BaSr2Sc2O6 (I4/mmm) by rigid-ion Morse (force field) => min. optical phonon freq. at Γ (imag. as negative) 59.22 1/cm
Ti$_2$IrGe$_2$ (P4/mnc) by PBEsol => min. optical phonon freq. at Γ (imag. as negative) 77.47 1/cm
Ca$_2$LuSbO$_6$ (R-3) by MACE-MPA-0 (machine-learned potential) => min. optical phonon freq. at Γ (imag. as negative) 57.33 1/cm
ScPt$_5$Zn$_4$ (P4/mmm) by PBEsol => min. optical phonon freq. at Γ (imag. as negative) 43.13 1/cm